Calculated properties

Q: What does GGA-PBEsol give for La2TeSeH2 in P-6m2?
A: The formation energy from the elements is -1.43 eV/atom.

Q: What does LDA give for Sc6B2InSn in Fm-3m?
A: The formation energy from the elements is -0.55 eV/atom.

Task: estimate the GGA-PBEsol result for In2Al3P5 in I-4m2 (at 3 GPa) (remark: without LO-TO splitting).
Answer: highest optical phonon frequency at Γ 456 cm-1

Q: What does GGA-PBEsol give for Ir4P4Te3S in R3?
A: The average high-frequency dielectric constant is 17.55 and the mean long-wavelength refractive index is 4.190.